Calculated properties

- Mg2Hg2PbGe3As8 (space group C2): DFT-PBEsol formation energy referenced to the I-4 phases of MgHgPb2As4 and MgHgGe2As4 8.416 meV atom⁻¹
- Mg2Hg2Pb3GeAs8 (space group No. 5): DFT-r2SCAN formation energy referenced to the I-4 phases of MgHgPb2As4 and MgHgGe2As4 9.025 meV atom⁻¹